Simulation summary

[DFT-r2SCAN] tetragonal AlMg₂Rh₄Si (space group P4/mmm): intrinsic resistivity at 300 K = 3.4 μΩ cm